1. 2H-aluminium nitride, Ge dopant on an Al site (Ge_Al), Δμ_i = 0 for all elements, relative to the elemental phases: r²SCAN with HSE06 band edges (remark: not checked against measurements) formation energy with Fermi level in mid gap 3.03 eV, most stable charge with Fermi level in mid gap 1 e
2. cubic perovskite strontium titanium oxide, Fe dopant on a Sr site (Fe_Sr), Δμ_i = 0 for all elements, relative to the elemental phases: rev-vdW-DF2 with HSE06 band edges (remark: not checked against measurements) formation energy with Fermi level in mid gap 5.62 eV, most stable charge with Fermi level in mid gap 1 e
3. fluorite calcium difluoride, B dopant on a Ca site (B_Ca), Δμ_i = 0 for all elements, relative to the elemental phases: r²SCAN with HSE06 band edges (remark: not checked against measurements) formation energy with Fermi level in mid gap 5.66 eV, most stable charge with Fermi level in mid gap 1 e
4. diamond cubic elemental silicon (Fd-3m, #227), Cr on a lattice site (Cr_Si), Δμ_i = 0 for all elements, relative to the elemental phases: r²SCAN with HSE06 band edges (remark: not checked against measurements) formation energy with Fermi level in mid gap 2.38 eV, most stable charge with Fermi level in mid gap 0.00 e